{"formula": "TiN", "sg": "Fm-3m", "case": "in uniaxial strain normal to (111), lateral lattice held", "xc": "DFT (r2SCAN)", "remark": "past the first instability in r2SCAN", "frequency of the softest non-translational phonon mode in a small supercell under 12% tensile strain (negative values denote imaginary modes) [THz]": -0.77}
{"formula": "cubic BeCu", "sg": "Pm3̄m, No. 221", "case": "in tension along [110], other stresses relaxed", "xc": "DFT (r2SCAN)", "remark": "past the first instability in r2SCAN", "frequency of the softest non-translational phonon mode in a small supercell under 7.5% tensile strain (negative values denote imaginary modes) [THz]": -1.54, "frequency of the softest non-translational phonon mode in a small supercell under 12.5% tensile strain (negative values denote imaginary modes) [THz]": -3.43, "frequency of the softest non-translational phonon mode in a small supercell under 20% tensile strain (negative values denote imaginary modes) [THz]": -5.04}
{"formula": "tetragonal O₂Ru", "sg": "P4₂/mnm, No. 136", "case": "rutile-type structure, in shear on (010) along [001], other stresses relaxed", "xc": "DFT (r2SCAN)", "remark": "run without spin, though a magnetic state lies lower at the highest stress", "frequency of the softest non-translational phonon mode in a small supercell under 17.5% shear strain (negative values denote imaginary modes) [THz]": 1.76, "frequency of the softest non-translational phonon mode in a small supercell under 24.5% shear strain (negative values denote imaginary modes) [THz]": 1.84}
{"formula": "tetragonal Si₃W₅", "sg": "I4/mcm, No. 140", "case": "W5Si3-type structure, in tension along [110], other stresses relaxed", "xc": "DFT (r2SCAN)", "remark": "past the first instability in r2SCAN", "lowest q = 0 optical-mode frequency at 12.5% tensile strain, with imaginary frequencies reported as negative [THz]": -0.29}
{"formula": "WC", "sg": "P-6m2", "case": "WC-type structure, in compression along [10-10], other stresses relaxed", "xc": "DFT (r2SCAN)", "min. phonon freq. (10% compressive strain, small-supercell q-points, excl. Γ acoustic modes, imaginary if < 0) [THz]": 5.02, "min. phonon freq. (14% compressive strain, small-supercell q-points, excl. Γ acoustic modes, imaginary if < 0) [THz]": 4.78}
{"formula": "tetragonal O₂Ti", "sg": "P4₂/mnm, No. 136", "case": "rutile-type structure, in tension along [110], other stresses relaxed", "xc": "DFT (r2SCAN)", "remark": "past the first instability in r2SCAN", "frequency of the softest non-translational phonon mode in a small supercell under 1% tensile strain (negative values denote imaginary modes) [THz]": -2.94, "frequency of the softest non-translational phonon mode in a small supercell under 2.5% tensile strain (negative values denote imaginary modes) [THz]": -5.12, "frequency of the softest non-translational phonon mode in a small supercell under 5% tensile strain (negative values denote imaginary modes) [THz]": -7.08, "frequency of the softest non-translational phonon mode in a small supercell under 7.5% tensile strain (negative values denote imaginary modes) [THz]": -8.41, "frequency of the softest non-translational phonon mode in a small supercell under 12.5% tensile strain (negative values denote imaginary modes) [THz]": -9.60}
{"formula": "V2AlC", "sg": "P63/mmc", "case": "MAX-phase structure, in tension along [2-1-10], other stresses relaxed", "xc": "DFT (r2SCAN)", "remark": "run without spin, though a magnetic state lies lower at the highest stress; past the first instability in r2SCAN", "frequency of the softest non-translational phonon mode in a small supercell under 20% tensile strain (negative values denote imaginary modes) [THz]": -2.27}
{"formula": "cubic CNb", "sg": "Fm3̄m, No. 225", "case": "in tension along [100], other stresses relaxed", "xc": "DFT (r2SCAN)", "remark": "past the first instability in r2SCAN", "frequency of the softest non-translational phonon mode in a small supercell under 7.5% tensile strain (negative values denote imaginary modes) [THz]": -1.99, "frequency of the softest non-translational phonon mode in a small supercell under 12.5% tensile strain (negative values denote imaginary modes) [THz]": -3.66}
{"formula": "hexagonal CoSn", "sg": "P6/mmm, No. 191", "case": "CoSn-type structure, in shear on (0001) along [-12-10], other stresses relaxed", "xc": "DFT (r2SCAN)", "remark": "run without spin, though a magnetic state lies lower at the highest stress", "frequency of the softest non-translational phonon mode in a small supercell under 21% shear strain (negative values denote imaginary modes) [THz]": 0.79}
{"formula": "cubic RuSi", "sg": "Pm3̄m, No. 221", "case": "under a constant hydrostatic pressure of 4 GPa, in shear on (110) along [001], other stresses relaxed, stress and strain counted from the hydrostatic state", "xc": "DFT (r2SCAN)", "remark": "past the first instability in r2SCAN", "frequency of the softest non-translational phonon mode in a small supercell under 14% shear strain (negative values denote imaginary modes) [THz]": -2.08, "frequency of the softest non-translational phonon mode in a small supercell under 24.5% shear strain (negative values denote imaginary modes) [THz]": -4.61}
{"formula": "TaN", "sg": "P-62m", "case": "ε-phase structure, in shear on (11-20) along [0001], other stresses relaxed", "xc": "DFT (r2SCAN)", "frequency of the softest non-translational phonon mode in a small supercell under 17.5% shear strain (negative values denote imaginary modes) [THz]": 3.20}
{"formula": "hexagonal OZn", "sg": "P6₃mc, No. 186", "case": "wurtzite structure, in biaxial tension in (11-20), equal strains in the plane, free along its normal", "xc": "DFT (r2SCAN)", "lowest phonon frequency at 13% biaxial strain (small-supercell wavevectors, translational modes excluded, negative if imaginary) [THz]": 1.76}
{"formula": "hexagonal Si₃Ti₅", "sg": "P6₃/mcm, No. 193", "case": "Mn5Si3-type structure, in tension along [0001], other stresses relaxed", "xc": "DFT (r2SCAN)", "remark": "run without spin, though a magnetic state lies lower at the highest stress; past the first instability in r2SCAN", "frequency of the softest non-translational phonon mode in a small supercell under 10% tensile strain (negative values denote imaginary modes) [THz]": 1.13, "frequency of the softest non-translational phonon mode in a small supercell under 17.5% tensile strain (negative values denote imaginary modes) [THz]": -4.08}
{"formula": "rhombohedral LiO₃Ta", "sg": "R3c, No. 161", "case": "LiNbO3-type structure, in biaxial tension in (0001), equal strains in the plane, free along its normal", "xc": "DFT (r2SCAN)", "remark": "the structure may change to another form before the highest stress; past the first instability in r2SCAN", "lowest phonon frequency at 10.5% biaxial strain (small-supercell wavevectors, translational modes excluded, negative if imaginary) [THz]": -2.56, "lowest phonon frequency at 12% biaxial strain (small-supercell wavevectors, translational modes excluded, negative if imaginary) [THz]": -2.85, "lowest phonon frequency at 13.2% biaxial strain (small-supercell wavevectors, translational modes excluded, negative if imaginary) [THz]": -2.97, "lowest phonon frequency at 20% biaxial strain (small-supercell wavevectors, translational modes excluded, negative if imaginary) [THz]": -6.16}